Compound & Case & Method & Remark & In 1s XPS binding energy shift (initial-state approximation) referenced to the mean of all In sites in the defect-free film [eV] & Initial-state In 1s core-level binding energy shift relative to the same atom in the defect-free structure [eV] \\
\hline
amorphous-phase InGaZnO$_4$ & In atom (neighbours O at 2.09, 2.14, 2.17, 2.32 and 2.41 Å; H at 1.90 Å; nearest metal Zn at 3.05 Å; 1.9 Å from the defect) at interstitial H (charge -1; as H on metal; nearest metals In at 1.9 Å, Zn at 2.1 Å, Ga at 2.1 Å, Zn at 2.3 Å and In at 3.1 Å) & r2SCAN & not checked against measurements; a learned potential made the glass; usually not the lowest form at this charge; without the cell's charged background, about 0.2 eV higher per unit of positive charge; with the core hole its sign may differ & 0.11 & -0.18 \\